Computed values

With r2SCAN+U, we obtain for SrCo<sub>2</sub>(AsO<sub>4</sub>)<sub>2</sub> (P-1, #2) a shear modulus G of 36 GPa and a Young's modulus of elasticity of 92 GPa.
With r2SCAN+rVV10, we obtain for K<sub>2</sub>In<sub>2</sub>Te<sub>3</sub> (C2/m, #12) a shear modulus G of 12 GPa and a Young's modulus of elasticity of 30 GPa.
Calculations on lithium digermanate (Ccc2, #37) with r2SCAN meta-GGA yield a shear modulus G of 38 GPa and a Young's modulus of elasticity of 97 GPa.
With r2SCAN meta-GGA, we obtain for niobium oxyphosphate (P4/n, #85) a shear modulus G of 59 GPa and a Young's modulus of elasticity of 134 GPa.
Calculations on ScZr<sub>4</sub>N<sub>6</sub> (C2/m, #12) with r2SCAN meta-GGA yield a shear modulus G of 141 GPa and a Young's modulus of elasticity of 345 GPa.
Calculations on barium arsenate (R-3m, #166) with r2SCAN meta-GGA yield a shear modulus G of 36 GPa and a Young's modulus of elasticity of 94 GPa.
Calculations on Ti<sub>3</sub>MoC<sub>3</sub> (Cmcm, #63) with r2SCAN meta-GGA yield a shear modulus G of 158 GPa and a Young's modulus of elasticity of 391 GPa.
With r2SCAN+rVV10, we obtain for Fe<sub>6</sub>ZnInN<sub>2</sub> (C2/m, #12) a shear modulus G of 77 GPa and a Young's modulus of elasticity of 200 GPa.
With r2SCAN meta-GGA, we obtain for Nb3Be3B (Fd-3m) a shear modulus G of 67 GPa and a Young's modulus of elasticity of 176 GPa.
Calculations on Ta<sub>2</sub>NbRu<sub>3</sub> (Pmma, #51) with r2SCAN meta-GGA yield a shear modulus G of 79 GPa and a Young's modulus of elasticity of 215 GPa.
Calculations on SrO<sub>3</sub> (Aea2, #41) with r2SCAN meta-GGA yield a shear modulus G of 20 GPa and a Young's modulus of elasticity of 54 GPa.
With r2SCAN+U, we obtain for Tl<sub>2</sub>MoF<sub>5</sub> (C2/c, #15) a shear modulus G of 10 GPa and a Young's modulus of elasticity of 26 GPa.
With r2SCAN meta-GGA, we obtain for LaAg<sub>4</sub>In<sub>3</sub>(SeO<sub>4</sub>)<sub>8</sub> (C2/m, #12) a shear modulus G of 16 GPa and a Young's modulus of elasticity of 42 GPa.
Calculations on TmCuSe2 (P3m1) with r2SCAN+rVV10 yield a shear modulus G of 32 GPa and a Young's modulus of elasticity of 83 GPa.
Calculations on RbScO2 (R-3m) with r2SCAN+rVV10 yield a shear modulus G of 68 GPa and a Young's modulus of elasticity of 169 GPa.
With r2SCAN+rVV10, we obtain for Na2Ca2(CO3)3 (Amm2) a shear modulus G of 38 GPa and a Young's modulus of elasticity of 97 GPa.